Computed values

| formula | space group | case | theory | remark | result |
|---|---|---|---|---|---|
| HoFe3B2 | P6/mmm | - | LDA | - | spin polarisation near the Fermi level -69.48 %; largest spin moment on one atom 3.664 μB |
| Magnéli phase V9O17 | - | +1.5% (001) biaxial strain | LDA | - | spin polarisation near the Fermi level 68.92 % |
| Co2RuAl4 | R3m | - | HSE06 | - | spin polarisation near the Fermi level 27.90 %; largest spin moment on one atom 2.081 μB |
| NbCu7 | Fm-3m | +1.6% (001) biaxial strain | OFR2 | - | spin polarisation near the Fermi level 33.65 % |
| Cs3RbIr2Cl2Br10 | Pmm2 | under an applied pressure of 2 GPa | r²SCAN | doubtful: the average over energy may be far from the value at the Fermi level itself, and can even change the other way | spin polarisation near the Fermi level -50.68 % |
| LaCeCu2Ge2 | P-6m2 | - | GGA-PBEsol | - | spin polarisation near the Fermi level 40.06 %; largest spin moment on one atom 0.491 μB |
| RbCuScF6 | P312 | - | r²SCAN | - | spin polarisation near the Fermi level -100 %; largest spin moment on one atom 0.781 μB |
| Hf2VS6 | R-3 | under an applied pressure of 2 GPa | r2SCAN+D3(BJ) | - | spin polarisation near the Fermi level 91.21 %; largest spin moment on one atom 1.210 μB |